Simulation summary

The ligand transfer F* + Ga(CH3)3 → CH3* + GaF(CH3)2, which hands CH3 to a top Si atom (originally bonded to 3 O and 1 F) on amorphous SiO2 with 4.1 F/nm² (1.45 nm^2 surface supercell) was studied in r²SCAN+rVV10 (remark: one patch of a glass that a learned potential made; the surface is metastable, as it has a lower form), where its carbon-silicon distance in the transition-state geometry, for the bond that forms equals 2.10 Å, its gallium-fluorine distance in the transition-state geometry, for the bond that forms equals 2.01 Å, its r(Ga-C) at the TS, bond broken equals 2.27 Å, its r(F-Si) at the TS, bond broken equals 1.71 Å and its minimum possible magnitude of the TS imaginary frequency equals 66 cm-1.